Computed values

Calculations on NaHg (space group Pmma) (P = 4 GPa, initial space group Cmcm) with LDA (remark: doubtful: it includes the strain energy of another functional's geometry) yield an enthalpy relative to the Pmma phase of 4.590 meV/atom.